Computed values

wurtzite AlN (P63mc), Si on Al's site next to Ti on Al's site, charge +1, spin 1/2, about C1 symmetry, nucleus: Al with 4 N at 1.88 to 1.89 Å, 3.13 Å from the atom with the most spin
functional: PBEsol on HSE06 geometries
remark: the isotropic part lacks core polarization
isotropic ²⁷Al hyperfine coupling a: 13.0 MHz
axial ²⁷Al hyperfine coupling b (A∥ = a + 2b): 1.30 MHz

theta-aluminum oxide, oxygen divacancy, charge +1, spin 1/2, on the O site with 3 Al at a mean 1.83 Å and the O site with 3 Al at a mean 1.79 Å, about C1 symmetry, nucleus: Al with 5 O at 1.84 to 1.96 Å, 3.48 Å from the atom with the most spin
functional: PBEsol on HSE06 geometries
remark: this charge is never the stable one; the isotropic part lacks core polarization
isotropic ²⁷Al hyperfine coupling a: 78.6 MHz
axial ²⁷Al hyperfine coupling b (A∥ = a + 2b): 7.37 MHz